Compound; Space group; Theory; Result
Ni3AuC; Pm-3m; r2SCAN meta-GGA; "nearest-neighbour Ni–C distance 1.91 Å; nearest-neighbour Ni–Au distance 2.69 Å"
La3Mg2Ag; Cmmm; r2SCAN meta-GGA; "nearest-neighbour La–Ag distance 3.25 Å; nearest-neighbour La–Mg distance 3.39 Å"
RbLi2P; Pmmn; r2SCAN meta-GGA; "nearest-neighbour Li–P distance 2.53 Å; nearest-neighbour Rb–Li distance 3.35 Å"
Ba2Ir2ZnSn3; Cm; r2SCAN meta-GGA; "nearest-neighbour Ir–Zn distance 2.62 Å; nearest-neighbour Ir–Sn distance 2.69 Å; nearest-neighbour Ba–Ir distance 3.22 Å"
ScZr2Sb2; P4/mbm; r2SCAN meta-GGA; "nearest-neighbour Zr–Sb distance 2.93 Å; nearest-neighbour Sc–Sb distance 2.96 Å"
C6H6N2O3; P-1; r2SCAN+rVV10; "nearest-neighbour H–N distance 1.03 Å; nearest-neighbour C–H distance 1.08 Å; nearest-neighbour C–O distance 1.21 Å; shortest C–C bond length 1.33 Å; nearest-neighbour C–N distance 1.37 Å"
CaAu2Ga2; P4/nmm; r2SCAN meta-GGA; "nearest-neighbour Au–Ga distance 2.51 Å; nearest-neighbour Ca–Au distance 3.32 Å"
Rb3ThPu2S6; C2/m; r2SCAN+rVV10; "nearest-neighbour Th–S distance 2.81 Å; nearest-neighbour Pu–S distance 2.86 Å; nearest-neighbour Rb–S distance 3.32 Å"